First-principles data

Crystal & Symmetry & Theory & Enthalpy of formation [eV/atom] \\
\hline
trigonal ordered Hg$_{0.5}$Zn$_{0.5}$Se$_{0.5}$Te$_{0.5}$ & No. 156 & WC & -0.30 \\